Relaxed structures from a DFT study of Al(CH3)2Cl adsorbed on Al-terminated Al3Ti(110) precovered with 3.6 CH3CH(CH3)O per nm²

They can include metastable forms and reference structures, such as a clean host or a free molecule. Learned potentials proposed many of the starting structures, and made any amorphous part.

A slab (Al67C17ClH41O5Ti18), relaxed in rev-vdW-DF2 with the first 48 atoms held:
149
Lattice="10.842 0 0 -2.7105 12.9145 0 0 0 27.5" pbc="T T F"
Al 1.355 2.152 6
Al 4.066 2.152 6
Al 6.776 2.152 6
Al 9.487 2.152 6
Al -1.355 6.457 6
Al 1.355 6.457 6
Al 4.066 6.457 6
Al 6.776 6.457 6
Al -1.355 10.762 6
Al 1.355 10.762 6
Al 4.066 10.762 6
Al 6.776 10.762 6
Al 0 0 7.355
Ti 2.711 0 7.355
Al 5.421 0 7.355
Ti 8.132 0 7.355
Ti 0 4.305 7.355
Al 2.71 4.305 7.355
Ti 5.421 4.305 7.355
Al 8.132 4.305 7.355
Al 0 8.61 7.355
Ti 2.711 8.61 7.355
Al 5.421 8.61 7.355
Ti 8.131 8.61 7.355
Al 1.355 2.152 8.71
Al 4.066 2.152 8.71
Al 6.776 2.152 8.71
Al 9.487 2.152 8.71
Al -1.355 6.457 8.71
Al 1.355 6.457 8.71
Al 4.066 6.457 8.71
Al 6.776 6.457 8.71
Al -1.355 10.762 8.71
Al 1.355 10.762 8.71
Al 4.066 10.762 8.71
Al 6.776 10.762 8.71
Ti 0 0 10.066
Al 2.711 0 10.066
Ti 5.421 0 10.066
Al 8.132 0 10.066
Al 0 4.305 10.066
Ti 2.71 4.305 10.066
Al 5.421 4.305 10.066
Ti 8.132 4.305 10.066
Ti 0 8.61 10.066
Al 2.711 8.61 10.066
Ti 5.421 8.61 10.066
Al 8.131 8.61 10.066
Al 9.504 2.147 11.405
Al 1.336 2.157 11.396
Al 4.049 2.157 11.394
Al 6.792 6.445 11.411
Al -1.343 6.465 11.401
Al 1.339 6.466 11.399
Al 4.049 6.453 11.383
Al 4.073 10.744 11.437
Al 6.777 10.743 11.421
Al -1.343 10.759 11.415
Al 1.353 10.761 11.428
Al 6.781 2.149 11.472
Ti 2.722 0.014 12.717
Ti -0.002 4.303 12.712
Ti 2.716 8.595 12.741
Ti 8.132 0.009 12.755
Ti 5.405 4.324 12.753
Al 0.007 8.614 12.818
Ti 8.129 8.583 12.761
Al 5.425 8.558 12.874
Al -2.707 12.901 12.937
Al 2.697 4.306 12.953
Al 8.12 4.296 12.997
Al 5.444 0.049 13.09
Al 1.471 2.087 14.015
Al 9.39 2.102 14.041
Al 4.078 2.187 14.016
Al 4.057 6.464 14.011
Al 6.768 6.409 14.148
Al -1.36 6.518 14.096
Al 1.4 6.484 14.082
Al -1.423 10.66 14.083
Al 1.412 10.676 14.111
Al 4.058 10.737 14.141
Al 6.764 10.716 14.125
Al 6.723 2.295 14.366
O 0.045 2.646 15.103
O 0.053 6.479 15.418
O -0.034 10.839 15.371
O 5.421 10.505 15.486
H 5.355 8.468 15.914
H 6.343 0.321 16.101
H 9.337 4.561 16.229
O 6.604 2.358 16.337
H 0.922 4.065 16.314
H 0.25 12.692 16.262
C 0.198 3.241 16.442
H 3.662 4.166 16.363
H 8.744 0.68 16.541
H 1.73 8.266 16.524
C 5.425 9.421 16.477
H -2.186 12.081 16.46
Cl 6.837 5.786 16.591
H -0.844 8.747 16.557
H 7.578 9.351 16.574
C -0.047 11.672 16.578
C 0.136 6.849 16.834
H 3.299 9.572 16.769
C 6.634 1.002 16.926
H 8.953 2.962 16.89
C 9.698 3.766 16.893
H 2.297 6.625 16.929
H 1.706 1.784 16.998
H 8.891 7.402 16.955
C 1.521 7.378 17.139
H 1.972 11.139 17.143
C -0.964 7.837 17.162
C -1.439 11.696 17.174
C 6.721 9.455 17.255
C 8.033 0.62 17.38
C 0.764 2.2 17.389
Al 6.022 3.782 17.415
C 4.069 4.041 17.381
H -0.027 5.922 17.405
C 4.215 9.559 17.373
H 0.046 1.382 17.535
H -1.735 10.687 17.487
C 0.958 11.108 17.561
H 4.593 1.047 17.679
H 5.317 12.489 17.722
H 0.708 10.067 17.806
H 6.812 10.402 17.81
H 3.523 3.214 17.864
H 9.756 4.159 17.919
H 3.83 4.96 17.948
C 5.614 0.869 18.045
H 6.752 8.618 17.97
H 4.266 10.485 17.967
H 4.158 8.704 18.064
H -1.449 12.345 18.063
H 8.377 1.256 18.209
H 1.595 7.656 18.203
H -0.931 8.105 18.23
H 0.977 2.662 18.366
H 0.948 11.694 18.491
H 2.955 12.765 18.452
H 5.826 1.558 18.875
C 6.916 3.797 19.187
H 7.788 3.13 19.283
H 7.268 4.815 19.422
H 6.208 3.517 19.987

A slab (Al67C17ClH41O5Ti18), relaxed in rev-vdW-DF2 with the first 48 atoms held:
149
Lattice="10.842 0 0 -2.7105 12.9145 0 0 0 32.5" pbc="T T F"
Al 1.355 2.152 6
Al 4.066 2.152 6
Al 6.776 2.152 6
Al 9.487 2.152 6
Al -1.355 6.457 6
Al 1.355 6.457 6
Al 4.066 6.457 6
Al 6.776 6.457 6
Al -1.355 10.762 6
Al 1.355 10.762 6
Al 4.066 10.762 6
Al 6.776 10.762 6
Al 0 0 7.355
Ti 2.711 0 7.355
Al 5.421 0 7.355
Ti 8.132 0 7.355
Ti 0 4.305 7.355
Al 2.71 4.305 7.355
Ti 5.421 4.305 7.355
Al 8.132 4.305 7.355
Al 0 8.61 7.355
Ti 2.711 8.61 7.355
Al 5.421 8.61 7.355
Ti 8.131 8.61 7.355
Al 1.355 2.152 8.71
Al 4.066 2.152 8.71
Al 6.776 2.152 8.71
Al 9.487 2.152 8.71
Al -1.355 6.457 8.71
Al 1.355 6.457 8.71
Al 4.066 6.457 8.71
Al 6.776 6.457 8.71
Al -1.355 10.762 8.71
Al 1.355 10.762 8.71
Al 4.066 10.762 8.71
Al 6.776 10.762 8.71
Ti 0 0 10.066
Al 2.711 0 10.066
Ti 5.421 0 10.066
Al 8.132 0 10.066
Al 0 4.305 10.066
Ti 2.71 4.305 10.066
Al 5.421 4.305 10.066
Ti 8.132 4.305 10.066
Ti 0 8.61 10.066
Al 2.711 8.61 10.066
Ti 5.421 8.61 10.066
Al 8.131 8.61 10.066
Al 1.362 2.14 11.417
Al 4.082 2.149 11.413
Al 9.477 2.144 11.414
Al 6.763 2.157 11.405
Al 1.347 6.449 11.418
Al -1.347 6.453 11.427
Al 4.065 6.473 11.407
Al 6.779 6.473 11.416
Al -1.357 10.744 11.429
Al 1.355 10.747 11.404
Al 4.073 10.766 11.409
Al 6.77 10.759 11.425
Ti 8.136 0.015 12.745
Ti -0.002 4.262 12.729
Ti 5.42 4.336 12.703
Ti 2.708 8.608 12.748
Ti -0.009 12.905 12.721
Al 0.001 8.583 12.83
Al 5.421 8.621 12.815
Ti 8.133 8.601 12.758
Al 5.422 0.007 12.901
Al 2.714 4.285 13.046
Al 8.124 4.301 13.037
Al -2.706 12.895 12.997
Al 1.342 2.116 14.082
Al 3.99 2.064 14.083
Al 6.817 2.121 14.085
Al 9.498 2.135 14.069
Al 1.407 6.531 14.091
Al 4.058 6.481 14.107
Al 6.771 6.487 14.128
Al 9.434 6.54 14.109
Al -1.34 10.715 14.146
Al 3.989 10.672 14.052
Al 6.856 10.683 14.095
Al 1.366 10.768 14.086
O 5.392 11.022 15.278
O 5.389 2.275 15.364
O 0.011 6.32 15.401
O 5.398 6.629 15.49
O 0.071 10.627 15.47
H -0.179 4.314 15.92
H 5.413 8.63 16.021
H 4.788 4.079 16.197
H 0.583 8.754 16.215
H 7.258 3.884 16.413
H 2.145 5.036 16.444
C -0.012 5.279 16.435
H 3.482 12.518 16.421
H 7.716 0.521 16.489
C 5.233 3.128 16.546
C 5.377 7.65 16.534
C 0.271 9.739 16.613
H 3.214 7.679 16.672
H -1.814 9.191 16.703
C 5.278 11.313 16.709
H 8.728 5.601 16.82
H 7.521 7.567 16.808
H 2.311 10.411 16.911
H 7.221 12.252 16.854
C 4.464 12.576 16.915
H 3.311 2.238 17.034
H 7.23 10.489 17.149
C 6.591 3.416 17.155
C 1.322 5.237 17.15
H 4.744 10.453 17.157
C 4.088 7.53 17.325
C 6.664 11.416 17.311
C 9.675 5.552 17.376
C 6.605 7.491 17.411
C -1.034 9.595 17.365
C 4.283 2.438 17.513
H 7.065 2.494 17.527
C 1.375 10.32 17.482
H 1.518 6.19 17.665
H -1.36 10.574 17.748
H 4.02 6.534 17.791
H 1.088 11.319 17.848
H 4.706 1.48 17.853
H 1.318 4.429 17.898
H -1.024 6.506 17.907
H 6.595 6.512 17.915
H 6.479 4.111 18.001
H 4.307 12.747 17.992
H 9.59 4.742 18.117
H 4.055 8.29 18.123
H 6.632 8.279 18.18
H -0.915 8.909 18.219
H 1.566 9.666 18.348
H 4.109 3.079 18.392
H 6.589 11.598 18.394
H -1.713 12.8 19.529
H -1.988 11.18 20.167
C -1.735 12.211 20.461
H -0.717 12.204 20.878
Cl 5.756 12.862 21.053
Al 10.496 0.007 21.706
C -0.03 0.736 23.485
H 1.016 1.042 23.632
H 10.163 1.601 23.688
H 7.869 12.895 24.255

A slab (Al66C15H35O5Ti18), relaxed in rev-vdW-DF2 with the first 48 atoms held:
139
Lattice="10.842 0 0 -2.7105 12.9145 0 0 0 27.5" pbc="T T F"
Al 1.355 2.152 6
Al 4.066 2.152 6
Al 6.776 2.152 6
Al 9.487 2.152 6
Al -1.355 6.457 6
Al 1.355 6.457 6
Al 4.066 6.457 6
Al 6.776 6.457 6
Al -1.355 10.762 6
Al 1.355 10.762 6
Al 4.066 10.762 6
Al 6.776 10.762 6
Al 0 0 7.355
Ti 2.711 0 7.355
Al 5.421 0 7.355
Ti 8.132 0 7.355
Ti 0 4.305 7.355
Al 2.71 4.305 7.355
Ti 5.421 4.305 7.355
Al 8.132 4.305 7.355
Al 0 8.61 7.355
Ti 2.711 8.61 7.355
Al 5.421 8.61 7.355
Ti 8.131 8.61 7.355
Al 1.355 2.152 8.71
Al 4.066 2.152 8.71
Al 6.776 2.152 8.71
Al 9.487 2.152 8.71
Al -1.355 6.457 8.71
Al 1.355 6.457 8.71
Al 4.066 6.457 8.71
Al 6.776 6.457 8.71
Al -1.355 10.762 8.71
Al 1.355 10.762 8.71
Al 4.066 10.762 8.71
Al 6.776 10.762 8.71
Ti 0 0 10.066
Al 2.711 0 10.066
Ti 5.421 0 10.066
Al 8.132 0 10.066
Al 0 4.305 10.066
Ti 2.71 4.305 10.066
Al 5.421 4.305 10.066
Ti 8.132 4.305 10.066
Ti 0 8.61 10.066
Al 2.711 8.61 10.066
Ti 5.421 8.61 10.066
Al 8.131 8.61 10.066
Al 9.505 2.142 11.395
Al 1.34 2.152 11.399
Al 4.051 2.16 11.387
Al 6.782 6.449 11.412
Al -1.349 6.457 11.412
Al 1.34 6.465 11.412
Al 4.051 6.455 11.42
Al 4.071 10.748 11.426
Al 6.778 10.742 11.416
Al -1.34 10.759 11.415
Al 1.351 10.764 11.422
Al 6.779 2.151 11.472
Ti 2.725 0.023 12.698
Ti 8.146 0.008 12.732
Ti -0.004 4.309 12.688
Ti 5.405 4.312 12.785
Al 0.001 8.614 12.832
Ti 2.712 8.608 12.759
Ti 8.124 8.601 12.762
Al 5.416 8.576 12.853
Al -2.693 12.893 12.899
Al 5.444 0.028 13.022
Al 8.138 4.242 13.046
Al 2.681 4.308 13
Al 4.069 2.162 14.009
Al 1.426 2.098 14.062
Al 9.485 2.06 14.081
Al 1.392 6.498 14.104
Al 4.061 6.472 14.079
Al 6.758 6.457 14.065
Al 9.431 6.504 14.094
Al -1.416 10.674 14.087
Al 1.42 10.685 14.091
Al 6.775 10.737 14.119
Al 4.071 10.753 14.128
Al 6.781 2.122 14.383
O -0.006 10.957 15.339
O 0.064 2.15 15.372
O -0.023 6.401 15.392
O 5.428 10.547 15.467
H 2.633 0.037 15.921
H 5.342 8.539 16.007
O 6.881 2.129 16.149
H -0.375 3.905 16.373
C -0.033 11.962 16.416
H 2.093 3.616 16.457
H 5.573 4.462 16.479
C 5.407 9.523 16.516
C 0.033 2.909 16.624
H -2.19 11.887 16.644
H 2.128 12.043 16.591
H 4.892 2.087 16.736
H 1.557 8.137 16.693
H -0.098 8.793 16.683
H 7.566 9.44 16.662
C -0.002 6.638 16.836
H 3.265 9.679 16.758
H 8.755 7.201 17.004
C 5.894 2.411 17.119
H 9.04 5.446 17.146
C 0.551 8.022 17.124
H 8.942 2.077 17.153
C 1.447 3.064 17.16
C 1.243 11.865 17.225
H 1.901 2.078 17.35
H 0.681 5.874 17.252
C 6.693 9.595 17.315
C -1.28 11.755 17.252
C 5.819 3.911 17.4
C 9.444 6.438 17.401
C 4.175 9.734 17.374
C 9.944 2.2 17.591
H -1.292 10.748 17.697
H 1.336 10.877 17.7
H 10.344 1.207 17.849
H 6.794 4.271 17.768
H 6.785 10.575 17.809
H 4.211 10.719 17.865
H 1.24 12.633 18.013
H 6.329 0.55 18.148
H 1.427 3.617 18.113
H 6.7 8.81 18.088
H 4.111 8.953 18.148
H -1.309 12.494 18.067
H 5.052 4.137 18.16
H 0.617 8.188 18.212
C 6.198 1.615 18.387
H 9.847 2.789 18.518
H 9.465 6.53 18.498
H 7.13 1.979 18.847
H 5.387 1.719 19.126
